| compound | system | method | remark | fragmentation energy into adsorbed clusters of 4 and 2 atoms [eV] |
|---|---|---|---|---|
| a 6-atom Ru cluster on a free monolayer of MoS2, with one top S in 16 missing | lowest form found, unreacted with the surface | GGA-PBEsol | the same calculation in r2SCAN+rVV10 missed its lab check; each separated part has a vacancy of its own; rests on an intact structure that is metastable against reacting with the surface | 1.05 |
| indium cluster containing 6 atoms on alpha-cristobalite SiO$_{2}$(101), single silanol density 4.9 per nm² | lowest-energy structure found, unreacted with the surface | GGA-PBEsol | the same calculation in r2SCAN+rVV10 missed its lab check; a larger cell may hold a lower, longer shape | 2.67 |
| a 6-atom Mo cluster on bare GaN(10-10) | lowest form found, unreacted with the surface | HSE06+D3(BJ)//r2SCAN+rVV10 | the same calculation in r2SCAN+rVV10 missed its lab check; a larger cell may hold a lower, longer shape; rests on an intact structure that is metastable against reacting with the surface; the program warned about an electronic state; the flat form isn't level | 2.07 |
| Ir cluster with 6 atoms on Ir(111) | lowest-energy structure found, unreacted with the surface | r2SCAN+rVV10 | this method missed its lab check; a larger cell may hold a lower, longer shape | 2.54 |
| a 6-atom Ni cluster on monolayer MoSe2 | lowest form found, unreacted with the surface | HSE06+D3(BJ)//r2SCAN+rVV10 | the same calculation in r2SCAN+rVV10 missed its lab check; rests on an intact structure that is metastable against reacting with the surface | 1.45 |
| 6-atom Cu cluster on Ru(0001), with a full layer of H in fcc hollows | lowest-energy structure found, unreacted with the surface | r2SCAN+rVV10 | this method missed its lab check; rests on an intact structure that is metastable against reacting with the surface | 0.96 |